Calculations on interstitial Na in zinc-blende BP (F-43m) (charge +1, no free-carrier scattering) with r2SCAN + T-matrix and Boltzmann transport (remark: this method missed its lab check on dopants that give free carriers) yield a threshold defect concentration (10% decrease in lattice thermal conductivity κ_lat, 300 K) of 7.3e+18 cm^-3 and a threshold defect concentration (50% decrease in lattice thermal conductivity κ_lat, 300 K) of 1.1e+20 cm^-3. With HSE06 on r2SCAN geometries, we obtain for Al vacancy at the a-type threading edge dislocation in AlN (P63mc) (Burgers vector 1/3⟨11-20⟩, line along [0001], glide plane (1-100), core structure: 4 ring, one defect per 10.0 Å of line) (remark: not checked against measurements) a charge transition level ε(+1/0) in the bulk, relative to the VBM of 1.02 eV, a charge transition level ε(0/-1) in the bulk, relative to the VBM of 2.05 eV, a charge transition level ε(-1/-2) in the bulk, relative to the VBM of 2.35 eV and a charge transition level ε(-2/-3) in the bulk, relative to the VBM of 2.93 eV. Calculations on a C substitutional on O in wurtzite ZnO (charge +1, spin 3/2, about C3v symmetry, nucleus: Zn with 4 O at 1.96 to 1.98 Å, 3.8 Å from the atom with the most spin, mean of 3 alike) with r2SCAN on HSE06 geometries (remark: this charge is never the stable one) yield a ⁶⁷Zn quadrupolar coupling constant CQ of -2.55 MHz and a spin density integrated over the atom's Voronoi cell of -0.001 electrons. With r2SCAN meta-GGA, we obtain for a Zn atom (bonded to 4 O at 1.90 to 2.06 Å) in amorphous phase of In-Ga-Zn-O with 2:1:2 cation stoichiometry (defect-free, quenched sample 4) (remark: such values missed their lab check; a learned potential made the glass) a C_Q (e²qQ/h) of ⁶⁷Zn of 19.9 MHz and an asymmetry parameter η of the electric field gradient tensor of 0.56. With r2SCAN meta-GGA, we obtain for C on Ti's site in rhombohedral BaTiO3 (R3m) a nearest-neighbor C-O distance (charge state +4) of 1.30 Å, a distance of the C atom from the lattice site, charge +4 of 0.93 Å, a nearest-neighbor C-O distance (charge state 0) of 1.29 Å and a distance of the C atom from the lattice site, charge 0 of 0.96 Å. With ωB97M-V/SMD//B3LYP-D4, we obtain for the transition state in the aqueous cleavage of the Si-O bond of Si(CH3)3-OSiH3 (a cluster model of a low-k organosilicate) by H3PO4 with H3O⁺ (3 further explicit waters, etchant at 1 mol/L, its parts already together, direct path with no adduct; at this point: Si-O forms, Si-O breaks and 2 H transfers) a WBI of the Si–O bond to the leaving group of 0.42, a partial charge on the central Si from IAO population analysis of 1.50 e, an IAO atomic charge on the departing O atom of -0.85 e and a Wiberg bond index (WBI) for the incipient Si–O bond of 0.20. With optB88-vdW//rev-vdW-DF2, we obtain for CH3F adsorbed on Al/Rh-terminated RhAl(110) (remark: the same calculation in rev-vdW-DF2 missed its lab check) an adsorption energy, with more negative values meaning stronger binding of -0.30 eV and a formation energy relative to CH4(g), HF(g) and H2(g) of 0.77 eV. With r2SCAN + spin-orbit coupling, we obtain for C15 LuRh2 (r2SCAN structure) a ρ₀λ product (constant mean free path approximation) of 15.7 ×10⁻¹⁶ Ω m². Calculations on a Sb substitutional on Al in sapphire (Al2O3) (charge +2, no free-carrier scattering, 1e20 defects/cm³, averaged over directions) with PBEsol (partly with r2SCAN force constants) + T-matrix and Boltzmann transport (remark: the same calculation in r2SCAN missed its lab check on dopants that give free carriers; the defect's scattering is probably a little low) yield a lattice thermal conductivity at room temperature with defect scattering from force-constant changes only of 33.1 W/m·K. Calculations on the reaction BHCl* → BH* + Cl* on Ni(111) with rev-vdW-DF2 (remark: the saddle has no imaginary mode on a rigid slab) yield a stretched B-Cl bond length in the TS geometry (bond breaking) of 1.95 Å, a Q_ads^TS (Bader, net) of -0.22 e and a ZPE(TS) − ZPE(reactant state) of -0.01 eV. With transition-state theory on optB88-vdW//r2SCAN+rVV10, we obtain for the reaction O-H* + MoF6 → O-MoF5* + HF (with that O pulled off the surface) on amorphous HfO2 film surface with an areal OH density of 6.7/nm² (1.19 nm² cell, gas at 10 Pa) (remark: not checked against measurements; one patch of a glass that a learned potential made; other bonds change too; with estimated vibrations) an activation energy from the local Arrhenius slope for gaseous product desorption at 250 °C of 0.64 eV and a log10 k_des (k_des in s⁻¹) for the gaseous product at 250 °C of 10.9. Calculations on an O atom (bonded to 3 Ga; 3.55 Å from the defect) at interstitial H (charge -1; as H on metal; nearest metals Ga at 1.6 Å, Ga at 2.3 Å, Ga at 2.6 Å, Ga at 2.7 Å and Ga at 3.1 Å) in amorphous Ga2O3 with r2SCAN meta-GGA (remark: such values missed their lab check; a learned potential made the glass; usually not the lowest form at this charge; includes a lasting rearrangement of the glass) yield a C_Q (e²qQ/h) of ¹⁷O of 6.42 MHz and an asymmetry parameter η of the electric field gradient tensor of 0.09. Calculations on diffusion of interstitial H in zinc blende Si0.5Ge0.5 (an ordered alloy, path: the lowest for long-range travel, charge -1) with r2SCAN meta-GGA (remark: not checked against measurements) yield a diffusion barrier at -1.5% volume change under isotropic (hydrostatic) strain of 0.859 eV, a diffusion barrier at +1.5% volume change under isotropic (hydrostatic) strain of 0.863 eV, a minimum hopping barrier among orientations at ε_biaxial = -2% in the (001) plane of 0.829 eV and an Em under [110] uniaxial stress at -1% strain (most favourable orientation) of 0.840 eV. Calculations on the aqueous half-reaction [Te(OH)6] + 2 H⁺ + 2 e⁻ ⇌ [TeO(OH)2(H2O)] + 2 H2O with DLPNO-CCSD(T)/CBS//B3LYP-D4 plus ωB97M-V/SMD solvation with no outer waters (remark: the same calculation in ωB97M-V/SMD missed its lab check; the method's mean absolute error on like measurements is 0.29 V) yield a standard reduction potential E° versus the standard hydrogen electrode of 1.04 V. With rev-vdW-DF2, we obtain for a single rhodium adatom on bare TiN(111) ending in Ti (remark: the same calculation in r2SCAN+rVV10 missed its lab check on barriers; the program warned about an electronic state) a minimum activation energy for surface diffusion by hopping of 0.209 eV. Calculations on a vacancy of Hf in HfSiO4 (I41/amd) (net spin 0 μB at charge -2 and 1 μB at charge -3) with HSE06 hybrid DFT (remark: a lower electronic state was found; one charge is never the lowest (negative U); one vibration describes it poorly; such values missed their lab check) yield a dimensionless Huang–Rhys coupling constant S for the defect relaxing in charge state -2 from its charge -3 geometry of 27, an effective mode energy in charge state -2, one-dimensional -2/-3 configuration coordinate of 96 meV, a dimensionless Huang–Rhys coupling constant S for the defect relaxing in charge state -3 from its charge -2 geometry of 140 and an effective mode energy in charge state -3, one-dimensional -2/-3 configuration coordinate of 32 meV. With ωB97M-V//ωB97X-D3(BJ), we obtain for gaseous In(NHMe)3 (name: tris(methylamido)indium) a contribution of nitrogen 2p atomic orbitals to the molecular orbital that loses an electron on vertical ionization of 85 %, a contribution of hydrogen 1s atomic orbitals to the molecular orbital that loses an electron on vertical ionization of 10 % and an RMS radius of the orbital vacated by vertical ionization of 1.9 Å. With rev-vdW-DF2//r2SCAN+rVV10, we obtain for the reaction Mo(NMe2)4 → C8H23MoN4* + H* (by C-H scission; Mo(NMe2)4 = tetrakis(dimethylamido)molybdenum) at a full inhibitor layer of acetylacetone (enol) (bound by Hacac → C5H7O2* + ½ H2; 2.7 per nm²), less one molecule per cell, on bare W(110) (1.48 nm² cell) (remark: not checked against measurements; an unconfirmed saddle; its electronic state is in doubt) an activation barrier relative to the adsorbed state of 0.65 eV. Calculations on the reaction N-H* + EtI → N-C2H5* + HI (EtI = iodoethane) on amorphous Si3N4 with 4.3 NH2 and 4.3 NH per nm² (1.16 nm² cell, gas at 10 Pa) with transition-state theory on ωB97M-V//r2SCAN+rVV10 (remark: r2SCAN+rVV10 missed its lab check on sticking probabilities; its edge-sharing tetrahedra may be unusually reactive; one patch of a glass that a learned potential made; the slab has a lower form) yield an Arrhenius activation energy of the surface reaction starting from the adsorbed state at 250 °C of 1.48 eV, a log10 of the rate constant from the adsorbed state in s⁻¹ at 250 °C of -1.5 and a log10 of the probability of reaction per gas-surface collision at 250 °C of -13.0. Calculations on a Zn atom (bonded to 4 O at 1.90 to 2.08 Å) in a-GaZnO (Ga:Zn = 2:1) (defect-free, quenched sample 1) with HSE06 on r2SCAN geometries (remark: such values missed their lab check; a learned potential made the glass) yield a C_Q (e²qQ/h) of ⁶⁷Zn of -16.4 MHz. With DFT (PBEsol), we obtain for the band of the bend of GeH bonded to Ge and two Si (2 modes per cell) at the reacting site before the step Cl* + H* → HCl(g) (at two bonded surface atoms (Ge-Cl and Ge-H)) on Si(110) surface with all other sites capped by H (1.3 nm² cell) a harmonic band position averaged over modes with intensities as weights of 542 cm⁻¹. With r2SCAN+rVV10, we obtain for monoclinic HfO2 (P21/c) alloyed with Si at 18.8% of the metal sites (stress-free, one quasi-random Hf26Si6O64 cell) (remark: not checked against measurements; the monoclinic phase is strongly distorted) a shortest axis of the pseudocubic unit cell of 4.999 Å, a length of the middle pseudocubic axis of 5.035 Å and a maximum pseudocubic lattice parameter of 5.298 Å. Calculations on B on C's site next to F on C's site in 4H-SiC (P63mc) (4H polytype, charge +2, Cs symmetry, local vibrational mode: the 2nd highest of 2, in a phonon gap) with r2SCAN meta-GGA yield a kinetic energy distribution (KED) fraction for the B atom in the defect of 0.28, a modal KE fraction (nearby C, higher value of 2) of 0.16, a modal KE fraction (nearby C, lower value of 2) of 0.11, a squared amplitude of the normalized mass-weighted eigenvector on a Si atom 1.97 Å from the defect B of 0.07, a squared amplitude of the normalised mass-weighted eigenvector on a Si atom 1.91 Å from the defect B, larger of 2 such values of 0.03 and a lesser of the fractional contributions to the mode kinetic energy from the 2 Si neighbours 1.91 Å away from the B of the defect of 0.02. Calculations on dissociation of adsorbed WO2I into WO2* and I* on Si-terminated t-WSi2(112) (tetragonal) with optB88-vdW//rev-vdW-DF2 (remark: the same calculation in rev-vdW-DF2 missed its lab check) yield an energy barrier for the surface reaction from the adsorbed initial state of 0.17 eV.